Q: What does PET-OMat-S (machine-learned potential) give for W3Ta2CN4 (P-6m2, #187)?
A: The bulk modulus is 335 GPa.

Experiment gives Se (P3121) a bulk modulus of 8.3 GPa (298 K).
Task: estimate the SevenNet-l3i5 (machine-learned potential) result for Se (Pm-3m).
Answer: bulk modulus 77 GPa